Relaxed structures from a DFT study of an O vacancy near the interface of orthorhombic Hf0.5Zr0.5O2(100) on amorphous SiO2

They can include metastable forms and reference structures, such as a clean host or a free molecule. Learned potentials proposed many of the starting structures, and made any amorphous part.

A reaction's end (H2Hf25O173Si37Zr25, charge +2), relaxed in HSE06:
262
Lattice="11.3069 0 0 0.0483 11.343 0 0 0 25.8547" pbc="T T T"
O 9.686 7.979 0.017
O 11.196 10.255 0.06
O 6.742 1.065 0.18
O 2.877 5.998 0.151
O 4.957 7.645 0.221
O 9.309 1.888 0.295
O 0.339 6.772 0.323
O 7.267 8.842 0.258
O 4.894 4.126 0.416
O 2.449 10.913 0.375
Zr 2.417 1.823 0.944
Zr 9.115 4.117 0.943
Hf 1.092 4.962 0.925
Hf 3.556 9.27 1.009
Zr 11.288 8.586 1.194
Zr 4.643 5.842 1.279
Zr 6.827 10.685 1.267
Hf 10.46 0.596 1.431
Hf 5.917 2.777 1.36
Hf 8.225 7.391 1.395
O 4.242 1.615 1.797
O 8.785 10.742 1.762
O 10.909 3.719 1.853
O 6.582 6.204 1.877
O 1.856 8.465 1.889
O 7.686 3.329 2.434
O 5.316 10.1 2.404
O 0.921 1.091 2.467
O 2.018 3.402 2.453
O 8.884 5.609 2.597
O 4.157 7.921 2.644
O 9.901 7.927 2.563
O 3.21 5.592 2.656
O 11.025 10.226 2.698
O 6.483 1.022 2.753
O 5.292 4.037 3.017
O 0.709 6.16 2.95
O 7.485 8.69 2.965
O 9.793 1.63 3.112
O 3.009 10.764 3.061
Zr 4.589 0.513 3.6
Zr 0.255 2.846 3.602
Zr 7.051 5.114 3.636
Zr 2.416 7.333 3.589
Zr 9.259 9.693 3.704
Hf 5.642 8.596 3.937
Hf 7.952 1.812 4.007
Hf 3.423 4.08 4
Hf 10.306 6.299 4.007
Hf 1.248 10.885 3.977
O 3.518 1.997 4.491
O 10.351 4.245 4.54
O 5.833 6.542 4.485
O 1.258 8.798 4.516
O 8.118 11.106 4.549
O 0.512 1.286 5.041
O 5.073 10.344 5.026
O 7.304 3.557 5.053
O 2.762 5.824 5.122
O 9.58 8.093 5.058
O 1.682 3.556 5.244
O 8.472 5.824 5.229
O 3.948 8.091 5.253
O 10.711 10.379 5.284
O 6.202 1.289 5.351
O 4.69 4.279 5.715
O 0.187 6.535 5.732
O 6.978 8.825 5.666
O 2.465 11.098 5.736
O 9.181 2.032 5.768
Zr 4.578 6.358 6.247
Zr 2.308 1.801 6.267
Zr 9.113 4.082 6.273
Zr 0.084 8.627 6.253
Zr 6.863 10.87 6.259
Hf 10.366 0.626 6.594
Hf 5.844 2.885 6.618
Hf 1.378 5.146 6.643
Hf 8.136 7.43 6.57
Hf 3.652 9.685 6.586
O 6.432 6.249 7.12
O 1.931 8.566 7.139
O 4.128 1.767 7.202
O 10.943 4.024 7.206
O 8.666 10.879 7.222
O 0.807 1.159 7.617
O 9.899 7.958 7.648
O 5.395 10.259 7.648
O 7.6 3.446 7.692
O 3.159 5.675 7.699
O 11.027 10.228 7.839
O 8.779 5.684 7.856
O 4.291 8 7.856
O 6.504 1.167 7.989
O 1.998 3.411 7.95
O 7.532 8.601 8.307
O 9.756 1.821 8.449
O 5.254 3.977 8.427
O 0.778 6.271 8.366
O 3.058 10.84 8.383
Zr 4.705 0.644 8.945
Zr 0.18 2.892 8.905
Zr 6.927 5.24 8.861
Zr 2.525 7.461 8.855
Zr 9.223 9.739 8.882
Hf 1.206 10.838 9.149
Hf 10.231 6.413 9.155
Hf 7.878 1.926 9.251
Hf 3.446 4.065 9.322
Hf 5.714 8.747 9.257
O 5.74 6.647 9.686
O 1.238 8.786 9.655
O 10.277 4.29 9.928
O 8.373 0.054 10.024
O 3.521 2.002 9.998
O 0.581 1.229 10.147
O 9.641 8.14 10.21
O 5.204 10.502 10.238
O 2.782 5.857 10.267
O 7.388 3.664 10.418
O 8.387 6.017 10.393
O 10.732 10.344 10.378
O 3.933 8.229 10.53
O 6.212 1.489 10.646
O 1.555 3.587 10.676
O 7.117 9.065 10.89
O 4.703 4.333 11.045
O 11.318 6.534 11.014
O 2.284 10.866 11.126
H 9.248 2.273 11.245
Zr 4.517 6.444 11.432
Zr 0.15 8.636 11.433
Zr 2.207 1.542 11.513
Zr 8.922 4.425 11.503
H 11.15 3.502 11.575
Hf 10.043 0.387 11.662
Zr 6.754 11.033 11.69
Hf 1.372 5.376 11.833
Hf 8.239 7.643 11.807
Hf 5.887 3.063 12.142
O 6.435 6.454 12.153
O 1.854 8.178 12.242
Hf 3.372 9.492 12.306
O 10.915 3.91 12.444
O 0.296 1.507 12.632
O 8.475 11.302 12.6
O 3.1 5.849 12.873
O 9.89 8.228 12.858
O 10.962 10.358 12.936
O 3.482 1.052 12.972
O 8.817 5.862 13
O 5.162 10.439 13.054
O 6.083 1.3 13.163
O 7.464 3.893 13.195
O 4.652 7.81 13.15
O 1.932 3.303 13.317
Si 0.379 2.832 13.515
O 7.302 8.393 13.488
O 4.559 3.459 13.606
Si 6.139 7.328 13.563
Si 4.787 0.529 13.799
O 0.856 5.816 13.751
Si 10.337 9.299 14.022
O 2.695 9.864 14.136
Si 7.829 5.223 14.161
Si 2.317 6.132 14.347
Si 3.207 3.528 14.444
O 6.52 6.116 14.606
O 0.321 8.717 14.769
O 11.008 2.724 14.903
O 9.209 9.609 15.126
O 2.919 4.908 15.215
O 2.543 7.465 15.191
Si 1.875 8.947 15.172
O 4.743 0.659 15.418
O 2.867 2.35 15.495
O 8.704 5.01 15.481
O 0.339 0.318 15.978
Si 11.03 1.778 16.242
Si 4.098 1.812 16.402
O 9.516 7.366 16.442
O 5.047 3.135 16.54
O 9.481 1.591 16.614
Si 9.21 8.954 16.634
Si 9.404 5.787 16.747
O 1.781 9.583 16.666
O 10.792 5.022 17.066
Si 0.545 10.513 17.148
O 0.526 2.648 17.329
O 7.474 3.073 17.334
O 7.788 9.154 17.424
O 10.46 9.689 17.372
Si 6.015 3.579 17.765
O 3.664 1.375 17.895
Si 8.673 2.176 17.887
Si 11.065 3.825 18.143
O 6.068 5.156 18.143
O 8.6 5.576 18.105
O 0.856 11.339 18.5
O 8.075 0.942 18.713
O 9.715 3.108 18.712
Si 7.073 8.918 18.898
Si 7.304 5.81 19.007
O 5.532 2.745 19.053
O 5.463 9.071 19.188
O 7.294 7.38 19.285
Si 4.236 1.838 19.366
O 0.654 4.329 19.351
O 1.285 6.89 19.689
O 7.805 9.945 19.903
Si 8.454 0.048 20.001
O 0.568 9.36 20.038
Si 0.321 10.935 19.977
O 10.077 11.235 20.097
O 4.701 0.531 20.159
O 3.273 2.65 20.398
O 7.441 5.052 20.416
Si 1.16 5.433 20.381
O 3.088 8.714 20.416
Si 1.553 8.227 20.566
Si 4.691 8.791 20.611
O 2.624 5.086 20.931
O 1.004 0.404 21.144
O 5.069 4.334 21.232
O 7.993 0.851 21.296
O 5.202 7.44 21.349
Si 3.554 3.892 21.436
Si 4.688 0.152 21.737
Si 6.576 4.597 21.699
O 0.176 5.527 21.667
O 5.06 9.927 21.709
O 1.058 7.947 22.089
O 7.226 3.239 22.257
O 3.266 0.411 22.4
Si 7.241 1.646 22.44
Si 1.691 0.624 22.57
O 5.751 1.041 22.565
O 6.502 5.753 22.833
Si 0.445 6.63 22.824
Si 5.478 7.008 22.885
O 3.343 3.655 23.032
O 1.379 2.096 23.171
O 4.102 6.674 23.654
O 10.4 6.772 23.692
O 6.19 8.2 23.747
O 1.226 10.895 23.685
O 8.09 1.395 23.802
O 1.609 6.218 23.854
Si 2.49 2.829 24.13
Si 2.833 6.928 24.648
O 3.301 1.732 24.983
O 2.671 8.455 25.161
Si 5.897 8.668 25.241
Si 7.932 1.902 25.293
Si 10.191 6.439 25.273
Si 1.138 11.085 25.266
O 1.857 3.562 25.495
O 10.68 4.791 25.53
O 5.222 10.09 25.632
O 7.442 3.401 25.661
O 0.59 1.206 25.798
O 8.646 5.892 25.835

A reaction's end (H2Hf25O173Si37Zr25, charge +2), relaxed in HSE06:
262
Lattice="11.3069 0 0 0.0483 11.343 0 0 0 25.8547" pbc="T T T"
O 9.687 7.931 0.018
O 11.209 10.212 0.071
O 6.753 1.001 0.208
O 2.873 5.956 0.158
O 4.96 7.608 0.232
O 9.317 1.819 0.291
O 0.339 6.723 0.326
O 7.271 8.797 0.26
O 4.899 4.065 0.437
O 2.457 10.876 0.388
Zr 2.429 1.777 0.948
Zr 9.127 4.056 0.94
Hf 1.093 4.912 0.937
Hf 3.557 9.235 1.039
Zr 11.293 8.536 1.197
Zr 4.649 5.796 1.272
Zr 6.84 10.625 1.3
Hf 10.47 0.544 1.447
Hf 5.928 2.714 1.378
Hf 8.229 7.337 1.39
O 4.252 1.549 1.81
O 8.8 10.689 1.78
O 10.92 3.647 1.854
O 6.591 6.143 1.878
O 1.855 8.412 1.901
O 7.706 3.263 2.448
O 5.32 10.045 2.432
O 0.935 1.028 2.486
O 2.033 3.344 2.455
O 8.899 5.545 2.578
O 4.16 7.869 2.65
O 9.906 7.868 2.557
O 3.238 5.532 2.66
O 11.029 10.17 2.728
O 6.495 0.959 2.786
O 0.725 6.09 2.937
O 5.316 3.956 3.037
O 7.49 8.65 2.957
O 9.806 1.568 3.131
O 3.013 10.694 3.079
Zr 4.591 0.453 3.616
Zr 0.274 2.777 3.613
Zr 7.071 5.045 3.63
Zr 2.426 7.277 3.594
Zr 9.266 9.63 3.718
Hf 5.646 8.543 3.949
Hf 7.972 1.748 4.035
Hf 3.445 4.012 3.998
Hf 10.318 6.234 3.99
Hf 1.253 10.823 4.009
O 3.524 1.928 4.505
O 10.363 4.178 4.536
O 5.85 6.485 4.472
O 1.262 8.736 4.526
O 8.146 11.046 4.586
O 9.596 8.025 5.035
O 0.524 1.224 5.078
O 7.327 3.493 5.079
O 2.781 5.755 5.109
O 5.081 10.296 5.059
O 1.695 3.492 5.225
O 8.486 5.754 5.189
O 3.957 8.033 5.254
O 6.232 1.228 5.387
O 10.727 10.31 5.362
O 6.994 8.78 5.649
O 4.707 4.195 5.723
O 0.2 6.474 5.711
O 9.197 1.951 5.808
O 2.48 11.04 5.756
Zr 4.61 6.281 6.229
Zr 2.316 1.746 6.28
Zr 9.131 4.014 6.268
Zr 0.088 8.554 6.279
Zr 6.881 10.819 6.28
Hf 8.149 7.358 6.524
Hf 1.401 5.081 6.612
Hf 3.664 9.635 6.597
Hf 10.37 0.553 6.687
Hf 5.883 2.821 6.662
O 6.449 6.174 7.091
O 1.936 8.538 7.146
O 4.164 1.671 7.214
O 10.969 3.951 7.187
O 8.647 10.806 7.307
O 9.888 7.909 7.611
O 0.844 1.081 7.665
O 7.65 3.38 7.746
O 3.181 5.615 7.674
O 5.428 10.187 7.701
O 8.8 5.624 7.789
O 4.311 7.93 7.824
O 2.022 3.359 7.905
O 10.983 10.19 8.004
O 6.537 1.115 8.066
O 7.53 8.473 8.245
O 0.807 6.245 8.308
O 5.287 3.933 8.419
O 3.094 10.747 8.42
O 9.781 1.733 8.513
Zr 2.546 7.396 8.831
Zr 0.203 2.867 8.913
Zr 6.977 5.18 8.866
Zr 4.732 0.596 8.952
Zr 9.114 9.653 8.969
Hf 10.252 6.332 9.078
Hf 5.717 8.637 9.206
Hf 1.232 10.781 9.219
Hf 3.468 4.04 9.277
Hf 7.923 1.95 9.396
O 5.743 6.581 9.655
O 1.319 8.739 9.696
O 10.312 4.301 9.815
O 3.565 1.981 9.901
O 9.735 8.066 10.142
O 0.579 1.204 10.201
O 2.78 5.808 10.231
O 8.457 0.008 10.261
O 8.443 5.965 10.347
O 7.302 3.703 10.447
O 5.234 10.381 10.373
O 3.963 8.167 10.486
O 1.657 3.505 10.572
O 7.362 9.133 10.614
O 6.205 1.371 10.669
O 10.916 10.281 10.671
O 0.064 6.463 10.944
O 4.67 4.3 11.072
O 2.468 10.993 11.12
O 9.118 2.265 11.257
Zr 4.497 6.398 11.431
Zr 0.235 8.45 11.448
Hf 10.232 0.64 11.523
Zr 2.329 1.639 11.5
Zr 9.063 4.332 11.513
Zr 6.745 10.926 11.603
Hf 8.314 7.62 11.665
Hf 1.317 5.2 11.793
O 6.451 6.625 12.077
Hf 5.888 3.095 12.22
Hf 3.495 9.56 12.224
O 1.946 8.335 12.279
O 10.924 3.949 12.456
O 0.477 1.474 12.706
O 9.835 8.529 12.712
O 3.898 1.462 12.776
O 3.003 5.942 12.793
O 8.882 5.991 12.944
O 4.646 7.902 13.129
O 7.236 8.741 13.144
O 5.199 10.582 13.056
O 9.539 11.043 13.105
O 6.405 1.315 13.217
O 7.428 4.077 13.207
O 1.976 3.44 13.255
Si 0.386 2.921 13.431
Si 6.191 7.567 13.438
O 0.731 5.981 13.599
O 4.655 3.747 13.71
Si 4.979 0.707 13.768
Si 9.949 9.677 13.893
O 2.765 10.151 14.001
Si 7.883 5.405 14.119
Si 2.161 6.34 14.214
O 0.233 9.524 14.189
Si 3.218 3.783 14.423
O 6.696 6.475 14.544
O 11.099 2.834 14.869
O 2.22 7.748 14.946
Si 1.724 9.296 14.876
O 2.803 5.169 15.145
O 9.019 9.472 15.17
O 4.746 0.874 15.358
O 2.89 2.592 15.466
O 8.697 5.13 15.473
H 7.536 0.39 15.688
O 0.229 0.435 15.961
H 7.099 11.334 16.084
Si 11.009 1.923 16.2
Si 4.096 2.004 16.37
O 1.591 9.687 16.444
O 9.65 7.385 16.526
O 9.447 1.819 16.557
O 5.052 3.306 16.59
Si 9.173 8.921 16.69
Si 9.411 5.814 16.781
O 10.773 5.017 17.108
Si 0.447 10.615 17.094
O 0.535 2.681 17.346
O 10.366 9.799 17.345
O 7.471 3.198 17.421
O 7.758 9.046 17.491
O 3.647 1.492 17.84
Si 6.006 3.68 17.845
Si 8.675 2.27 17.901
O 8.574 5.65 18.125
Si 11.082 3.837 18.187
O 6.05 5.244 18.274
O 0.848 11.337 18.479
O 8.113 0.976 18.66
O 9.734 3.137 18.778
Si 7.063 8.899 18.977
O 5.524 2.77 19.081
Si 7.332 5.851 19.107
O 5.443 9.003 19.197
Si 4.209 1.872 19.341
O 0.709 4.321 19.371
O 7.356 7.405 19.486
O 1.292 6.882 19.699
O 7.74 10.027 19.906
Si 8.451 0.101 19.972
O 0.542 9.346 20.009
Si 0.309 10.924 19.955
O 4.634 0.524 20.096
O 10.065 11.223 20.076
O 3.268 2.673 20.402
Si 1.194 5.43 20.402
O 3.057 8.728 20.434
O 7.489 5.02 20.474
Si 1.525 8.226 20.569
Si 4.66 8.77 20.621
O 2.66 5.11 20.964
O 0.991 0.37 21.142
O 8.023 0.946 21.252
O 5.095 4.317 21.275
O 5.149 7.424 21.376
Si 3.571 3.894 21.459
Si 4.67 0.154 21.679
O 0.193 5.508 21.674
O 5.062 9.933 21.674
Si 6.598 4.593 21.752
O 1.015 7.949 22.088
O 3.262 0.4 22.377
Si 7.241 1.65 22.437
O 7.239 3.251 22.355
O 5.746 1.051 22.482
Si 1.687 0.596 22.566
Si 0.437 6.618 22.828
O 6.513 5.772 22.859
Si 5.461 7.002 22.904
O 3.34 3.631 23.047
O 1.375 2.065 23.175
O 4.103 6.637 23.686
O 10.391 6.727 23.695
O 6.16 8.213 23.748
O 1.24 10.864 23.691
O 8.055 1.319 23.805
O 1.608 6.218 23.853
Si 2.491 2.791 24.135
Si 2.829 6.902 24.667
O 3.303 1.689 24.982
O 2.671 8.427 25.185
Si 7.932 1.833 25.3
Si 10.192 6.389 25.276
Si 5.891 8.643 25.256
Si 1.149 11.046 25.273
O 1.863 3.519 25.503
O 10.686 4.741 25.536
O 7.448 3.334 25.672
O 5.221 10.059 25.672
O 0.599 1.163 25.813
O 8.649 5.838 25.831
